First-principles data

[r²SCAN] RhNiCuGa, (110) surface slab, about 8 Å thick, with Mn for the outermost Cu: work function φ = 4.67 eV
[N12] Zn2STe in P3m1: calculated largest Eg near the Fermi energy = 0.545 eV, calculated gap between the highest occupied and lowest unoccupied levels = 0.545 eV [observed: ZnS0.5Te0.5 (alloy): band gap 2.36 eV]
[HSEsol] CdZn2S2Se(10-10) surface in P6_3mc, 10.3 Å film: calculated minimum direct band gap = 2.571 eV
[TASK] Bi4Sb2S2Te7 in P1: hole effective mass mh* harmonically averaged over directions = 0.170 m₀
[HSE06] C in Fd-3m: calculated energy gap = 5.30 eV [observed: band gap 5.4 eV (diamond, 298 K)]
[HSE06] SrMg5In6, (010) surface slab, about 7 Å thick ({110} on the underlying tetragonal axes), with Sn for the outermost In (remark: doubtful): near-Fermi-level density of states (DOS, window half-width ≈ 0.2 eV) = 0.447 states/eV per atom
[r²SCAN] ZnCdGePbAs4 in C2: near-Fermi-level density of states (DOS, window half-width ≈ 0.4 eV) = 0.147 states/eV per atom, ΔE_mix vs. I-42m Zn2GePbAs4 and I-42m Cd2GePbAs4 = 1.695 meV atom⁻¹
[r²SCAN] NbVMo3 in Cmcm, (001) surface, 4.4 Å film: mean NN distance = 2.500 Å, extent of the slab's atomic coordinates along the surface normal = 2.394 Å, shortest interatomic distance = 2.402 Å
[PBEsol] LuTaO4 in C2/m, S replacing O (next to 1 Lu and 2 Ta), 1 in 24: ΔE_sub = 4.03 eV
[PBEsol] ZrO2 in P4_2/nmc, Pt replacing Zr, 1 in 16: ΔE_sub = 10.03 eV
[BLYP] La3RuIn, (10-10) film, about 13 Å thick (on the ordered crystal's own axes): work function φ = 1.92 eV
[MS-B86bl] TiNi6Ge in P4/mmm, neutral Ge antisite on the Ti site, 32-atom cell, from the pure elements (remark: doubtful: it includes the strain energy of another functional's geometry): formation enthalpy = 0.81 eV